DFT results

TaPt2Se2S3Te in Cm | HISS (remark: doubtful: it includes the strain energy of another functional's geometry) | ΔH_mix relative to TaPt2Se5Te (Cm) and TaPt2S5Te (Cm) -32.98 meV per atom